DFT results

YAuOSe in P4/nmm by MS-PBEl => formation energy -1.82 eV/atom